## Zr3C2Si (P6_3/mmc), neutral oxygen interstitial defect, relative to the pure elements, supercell of 36 atoms
optPBE-vdW results
remark: doubtful: it includes the strain energy of another functional's geometry
E_form: -3.1 eV